With HSE06, we obtain for Li3La3Bi4 (I-43d, No. 220) a calculated band gap Eg of 0.6 eV. Calculations on Ca2Bi2O7 (Imma) (gap: HSE06, wavelength: 430, thickness: 400) with r2SCAN with spin-orbit coupling, by independent particles and with the shift to HSE06's gap, where absorption reaches 1 per μm yield a photon energy at α = 1 × 10⁴ cm⁻¹ including spin-orbit coupling (SOC) of 2.19 eV. With r2SCAN+rVV10, we obtain for Ag7TlSe (I4/mmm) a modulus of rigidity (G) of 19 GPa and a Young's modulus (Y) of 51 GPa. Calculations on wurtsalt ZnZrN2 with r2SCAN yield a modulus of rigidity (G) of 88.6 GPa and a Young's modulus (Y) of 231 GPa. With r2SCAN, with independent particles, we obtain for Ba2Ta15O32 (R-3, No. 148) a film k at 248 nm of 0.55 and a film RI at 248 nm of 2.90. Calculations on CsCuAl2Te4 (Ama2, No. 40) with r2SCAN+rVV10 yield a K0 of 20 GPa. Calculations on CsSnTeF (P4mm, No. 99) with r2SCAN+rVV10 yield a mean atomic volume of 36 A^3/atom. Calculations on a nitryl fluoride(122) slab (Aea2, No. 41) with r2SCAN+rVV10 yield a γ_surf of 0.1 J m⁻². With r2SCAN, we obtain for a MgPt6Al(111) slab (Fm-3m, No. 225) a γ_surf of 1.7 J m⁻². With AMSET without the carriers' screening of phonons (r2SCAN's bands fitted to HSE06's, with spin-orbit coupling), we obtain for InRh3S6 (I41/amd) (temperature: 900, bands: hse06, carriers: holes, doping: 19) an AMSET thermopower at 900 K for 10¹⁹ cm⁻³ hole doping of 556 uV/K, a p-type PF_max (AMSET, 900 K) of 8.0 μW/(cm K²), a p-type PF_max (AMSET, best axis, 900 K) of 9.2 μW/(cm K²), a best-to-worst-axis S²σ ratio at 900 K from AMSET, at the hole concentration that maximises the best-axis S²σ of 1.6 and a ZT_max (p-type, T = 900 K, κph assumed) of 0.58. Calculations on arsenic trisulfide (P3_1, No. 144) with r2SCAN+rVV10 yield a total magnetic moment per atom of 0.0 Bohr magnetons per atom. Calculations on Fe3Co3Ga2 (Pmmm, No. 47) with r2SCAN yield a mean atomic volume of 12 A^3/atom.